lone S ad-atom on Al(100) / r2SCAN+rVV10 (remark: this method missed its lab check on barriers) / lowest hopping diffusion barrier 0.167 eV
single W adatom on Cu(111) with Ir in a quarter of its top layer / r2SCAN+rVV10 (remark: not checked against measurements; a lower route may have been missed; the adatom is metastable, as it's lower once it enters or rearranges the surface; it may sink or react before it hops; the added element's arrangement is assumed) / lowest hopping diffusion barrier 0.468 eV / E_exch, barrier for swapping with a top-layer atom 0.808 eV
isolated Ta atom on a graphene sheet under 3% in-plane biaxial tensile strain / rev-vdW-DF2 (remark: the same calculation in r2SCAN+rVV10 missed its lab check on barriers; a closer site of lower spin may have been missed) / lowest hopping diffusion barrier 0.735 eV
individual tungsten atom adsorbed on the (110) surface of molybdenum under an equibiaxial compressive strain of 3% / GGA-PBEsol (remark: not checked against measurements) / lowest hopping diffusion barrier 0.699 eV
Pd/β-Si₃N₄(0001) (single adatom, clean surface) / GGA-PBEsol (remark: the same calculation in r2SCAN+rVV10 missed its lab check on barriers; the surface is metastable, as it has a lower form) / lowest hopping diffusion barrier 2.266 eV
one Zn adatom on a bare (001)-oriented surface of the tetragonal W₂N polymorph with the β-Mo₂N crystal structure / r2SCAN+rVV10 (remark: this method missed its lab check on barriers; the slab's magnetism may be an artefact; the surface is metastable, as it has a lower form) / lowest hopping diffusion barrier 0.828 eV / activation energy for surface diffusion by hopping, second-lowest-barrier direction 0.828 eV
a single Cr adatom on bare NiAl(110) / rev-vdW-DF2 (remark: the same calculation in r2SCAN+rVV10 missed its lab check on barriers) / lowest hopping diffusion barrier 0.292 eV / activation energy for surface diffusion by hopping, second-lowest-barrier direction 0.394 eV
individual platinum atom adsorbed on the (0001) surface of ruthenium under an equibiaxial compressive strain of 1.5% / r2SCAN+rVV10 (remark: not checked against measurements) / lowest hopping diffusion barrier 0.242 eV
lone Rh ad-atom on Au(111) / GGA-PBEsol (remark: the same calculation in r2SCAN+rVV10 missed its lab check on barriers; functionals disagree on its spin) / lowest hopping diffusion barrier 0.144 eV
adsorbed Bi monomer on ML 1T-ZrS₂ / rev-vdW-DF2 (remark: the same calculation in r2SCAN+rVV10 missed its lab check on barriers; assumes that the spin changes freely along the path) / lowest hopping diffusion barrier 0.243 eV
individual platinum atom adsorbed on the (111) surface of iridium under an equibiaxial compressive strain of 1.5% / r2SCAN+rVV10 (remark: not checked against measurements) / lowest hopping diffusion barrier 0.289 eV
lone Ge ad-atom directly on GaAs(110), with no layer in between / HSE06//r2SCAN+rVV10 (remark: the same calculation in r2SCAN+rVV10 missed its lab check on barriers) / lowest hopping diffusion barrier 0.442 eV / activation energy for surface diffusion by hopping, second-lowest-barrier direction 0.987 eV
isolated gold adatom on the (0001) surface of cobalt subjected to 1.5% tensile biaxial strain / r2SCAN+rVV10 (remark: not checked against measurements) / lowest hopping diffusion barrier 0.104 eV
adsorbed F monomer on ML 1T-HfS₂ / GGA-PBEsol (remark: the same calculation in r2SCAN+rVV10 missed its lab check on barriers) / lowest hopping diffusion barrier 0.805 eV
lone Os ad-atom on Ag(111) / RPBE (remark: the same calculation in r2SCAN+rVV10 missed its lab check on barriers) / lowest hopping diffusion barrier 0.033 eV
a single Si adatom on W(211) / GGA-PBEsol (remark: the same calculation in r2SCAN+rVV10 missed its lab check on barriers) / lowest hopping diffusion barrier 0.600 eV / activation energy for surface diffusion by hopping, second-lowest-barrier direction 1.863 eV / E_exch, barrier for swapping with a top-layer atom 2.303 eV
individual aluminum atom adsorbed on the (111) surface of platinum under an equibiaxial compressive strain of 1.5% / r2SCAN+rVV10 (remark: not checked against measurements; the program warned about an electronic state) / lowest hopping diffusion barrier 0.248 eV